Simulation summary

Calculations on a Cl atom (bonded to Mo; one of 2 alike) of intact adsorbed MoO2Cl2 on Si0.5Ge0.5(100) with all dimers as OH–Si–Ge–H, alternating in orientation along the row (coverage 0.82 per nm²) with r2SCAN ΔSCF on r2SCAN+rVV10 geometries (remark: not checked against measurements; one random arrangement of the alloy; at best metastable, as a reacted form is lower; less sure, as electrons probably drifted into a level that the hole pulls down) yield a Cl 2p3/2 core-electron binding energy shift (ΔCEBE) relative to Cl bound to Mo in an isolated MoO2Cl2 molecule of -2.58 eV and a final-state term of ΔBE(Cl 2p3/2) vs. gas-phase MoO2Cl2 (reference Cl bonded to Mo) of -1.72 eV.